crystal; space group; case; expt.; theory; result
MgZnTe2; P-4m2; -; -; TASK; theoretical smallest direct gap 2.988 eV
SrCu2O2; I41/amd; -1.6% strain applied along the [110] axis; unstrained SrCu2O2 (tetragonal, I41/amd): band gap = 3.3 eV (direct); optB86b-vdW; theoretical smallest direct gap 1.804 eV
AgHfNbO5; C2/c; fixed AgHfVO5 cell; -; HLE16; theoretical smallest direct gap 3.083 eV
B2AsN; P-4m2; under biaxial strain of +1.5% in the (001) plane, other dimensions fixed; -; HISS; "theoretical smallest direct gap 1.274 eV; energy relative to the unstrained cell 6.915 meV/atom; mean in-plane stress, positive in tension 7.727 GPa"
AgCdAlTe3; Cm; -; -; TM; theoretical smallest direct gap 0.705 eV
Cd2Zn2S3Te; R3m; -3% biaxial strain in the (0001) plane; -; HISS+SOC; "theoretical smallest direct gap 0.272 eV; energy relative to the unstrained cell 16.22 meV/atom; mean in-plane stress, positive in tension -3.734 GPa"
BaCaZnTe3; Cmcm; strained +6.75% in shear between [001] and [100]; -; HSE06; theoretical smallest direct gap 2.280 eV
InAl4PAs4; R3m; -; -; AM05; theoretical smallest direct gap 1.083 eV
AgAuN4Te2; P-1; -; -; rVV10; theoretical smallest direct gap 0.887 eV
KNa3Te2; P-4m2; -; -; WC; theoretical smallest direct gap 1.951 eV
chalcopyrite CuBSe2; -; uniaxial strain ∥ [110]: +3%, transverse dimensions constant; -; HSE06; theoretical smallest direct gap 2.403 eV
Ca4Zn2SbAsBi2; Cm; -; -; RS-DDH; theoretical smallest direct gap 0.673 eV